According to r²SCAN, Ar migration by the interstitial mechanism in ScAl (Pm-3m) (at the highest saddle for diffusion in three dimensions, Ar next to 4 Sc and 3 Al, host Sc/Al displaced off the lattice sites) has a shortest Ar-Sc distance of 2.27 Å, a shortest Ar-Al distance of 2.59 Å, a distance of Ar from the nearest ideal Sc site (a vacated one) of 1.25 Å, a distance of Ar from the nearest vacated Al site of 1.8 Å and a length of Ar's hop of 2.38 Å.